Task: estimate the HSE06 with spin–orbit coupling result for InPSb (Sb content 12.5%)/AlPSb (Sb content 68.75%), strained to InP (001).
Answer: conduction band offset (AlP<sub>0.3125</sub>Sb<sub>0.6875</sub> relative to InP<sub>0.875</sub>Sb<sub>0.125</sub>) 0.660 eV, valence band offset (InP<sub>0.875</sub>Sb<sub>0.125</sub> relative to AlP<sub>0.3125</sub>Sb<sub>0.6875</sub>) -0.236 eV, theoretical band gap of InP<sub>0.875</sub>Sb<sub>0.125</sub> 0.925 eV and theoretical band gap of AlP<sub>0.3125</sub>Sb<sub>0.6875</sub> 1.349 eV

Q: What does r2SCAN+rVV10 give for Fm-3m NdTe(100) on R-3m BaGeF6(10-10)?
A: The shortest distance across the interface is 2.63 Å and the potential step due to the interface dipole is 0.35 eV.

Task: estimate the r2SCAN with HSE06 band edges result for the Gd<sub>5</sub>Si<sub>3</sub>/6H-SiC(0001) interface (remark: this method failed its lab check; 4f levels left out).
Answer: n-SBH 0.83 eV and p-SBH 2.08 eV

Q: What does r2SCAN+rVV10 give for the Ag<sub>2</sub>F(10-10)/Sb<sub>2</sub>Te<sub>3</sub>(0001) interface?
A: The shortest distance across the interface is 2.69 Å and the potential step due to the interface dipole is 0.88 eV.

Task: estimate the r2SCAN+rVV10 with HSE06 band edges result for Sb(0001) deposited on Sr<sub>3</sub>Ti<sub>2</sub>O<sub>7</sub>(001) (remark: this method failed a lab check: a barrier's change between two metals on one substrate).
Answer: n-SBH 2.62 eV and p-SBH 0.83 eV

Task: estimate the r2SCAN with HSE06 band edges result for the YGa<sub>2</sub>/Ga<sub>2</sub>AsP(001) interface (remark: this method failed its lab check).
Answer: n-SBH 0.96 eV and p-SBH 0.85 eV

Q: What does r2SCAN+rVV10 give for the LaOS(110)/trigonal La<sub>2</sub>O<sub>3</sub>(01-11) interface?
A: The work of separation is 0.91 J m-2, the shortest distance across the interface is 2.31 Å and the potential step due to the interface dipole is -0.23 eV.

Task: estimate the r2SCAN+rVV10 result for Zn(0001) on Mo-ended MoB2(0001) (rhombohedral MoB2 structure).
Answer: work of separation 3.35 J m-2, work of adhesion (limited to the metal's work of cohesion) 1.15 J m-2, θ<sub>c</sub> 0 ° and equilibrium interface separation d<sub>eq</sub> 2.24 Å